KEuS2 (R-3m) was studied in r²SCAN (remark: the magnetic order is undecided), where its largest site-resolved magnetic moment equals 6.32 Bohr magnetons, its μ0M equals 0.64 T, its abs((N_↑ − N_↓)/(N_↑ + N_↓)) at EF equals 100 % and its FM stabilisation energy against the most favourable competing order equals 0.0 meV per magnetic atom. Within r²SCAN+rVV10, tetragonal hafnium titanium antimonide HfTiSb (No. 139) is found to have a largest site-resolved magnetic moment of 0.09 Bohr magnetons, a μ0M of 0.02 T and an abs((N_↑ − N_↓)/(N_↑ + N_↓)) at EF of 8 %.